Computed values

FeWV6 (Amm2), +1% (001) biaxial strain
functional: r²SCAN+rVV10
density of states within about 0.2 eV of the Fermi level: 1.016 states/eV per atom
energy relative to the unstrained cell: 1.838 meV/atom
mean in-plane stress, positive in tension: 2.559 GPa

Co5Pd4 (I4/mmm)
functional: WC
density of states within about 0.2 eV of the Fermi level: 0.947 states/eV per atom
spin polarisation near the Fermi level: -70.81 %
largest spin moment on one atom: 1.914 μB

Al2Cr3NbC2 (P3m1)
functional: AM05
density of states within about 0.2 eV of the Fermi level: 0.724 states/eV per atom

Gd3Pt2AuIn3 (P-62m), on the lattice of La3Pt2AuIn3
functional: HSEsol
density of states within about 0.2 eV of the Fermi level: 0.484 states/eV per atom
spin polarisation near the Fermi level: -11.68 %
largest spin moment on one atom: 7.195 μB

AlTi4 (I4/mmm)
functional: DFT-LDA
density of states within about 0.2 eV of the Fermi level: 1.349 states/eV per atom

Sn3Pb5 (P4/mmm)
functional: HSEsol
remark: doubtful
density of states within about 0.2 eV of the Fermi level: 0.362 states/eV per atom

NiPtHf2Si4 (Pm), +0.75% (001) biaxial strain
functional: AM05
density of states within about 0.2 eV of the Fermi level: 0.298 states/eV per atom
energy relative to the unstrained cell: 1.218 meV/atom
mean in-plane stress, positive in tension: 1.804 GPa

Sn2CuAg2 (C2/m)
functional: SOGGA
density of states within about 0.2 eV of the Fermi level: 0.335 states/eV per atom

In2NiAu (P3m1)
functional: DFT-LDA
density of states within about 0.2 eV of the Fermi level: 0.494 states/eV per atom
mean Fermi velocity: 5.599 10⁵ m/s

CrMo4Ni (P3m1), on the lattice of WMo4Ni
functional: BEEF-vdW
density of states within about 0.2 eV of the Fermi level: 1.178 states/eV per atom
spin polarisation near the Fermi level: -6.64 %
largest spin moment on one atom: 0.945 μB

Sn2NbTiAs2 (P4mm), +4.5% (001) biaxial strain
functional: BEEF-vdW
density of states within about 0.2 eV of the Fermi level: 0.547 states/eV per atom
energy relative to the unstrained cell: 48.43 meV/atom
mean in-plane stress, positive in tension: 7.551 GPa

VCrP (P-62m), on the lattice of TiCrP
functional: HSE
density of states within about 0.2 eV of the Fermi level: 0.485 states/eV per atom

YRu3AlBi (P-6m2)
functional: GGA-PBEsol
density of states within about 0.2 eV of the Fermi level: 1.023 states/eV per atom
spin polarisation near the Fermi level: -4.47 %
largest spin moment on one atom: 0.129 μB

Ru3V (Pm-3m)
functional: GGA-PBEsol
density of states within about 0.2 eV of the Fermi level: 1.165 states/eV per atom
mean Fermi velocity: 4.444 10⁵ m/s
shear modulus (Hill average): 152.6 GPa
Young's modulus (Hill average): 392.2 GPa
elastic constant C11: 439.9 GPa
elastic constant C12: 236.5 GPa

CaIrO3 (P6322)
functional: mBEEF
density of states within about 0.2 eV of the Fermi level: 0.557 states/eV per atom

Ta2Se3 (P2_1/m), -1.5% (001) biaxial strain
functional: HISS
density of states within about 0.2 eV of the Fermi level: 0.270 states/eV per atom
energy relative to the unstrained cell: 4.439 meV/atom
mean in-plane stress, positive in tension: -2.031 GPa